| crystal | symmetry | method | formation enthalpy [eV per atom] |
|---|---|---|---|
| hexagonal Ti₃Cu₄Sn₂ | P6̄2m | r2SCAN | -0.14 |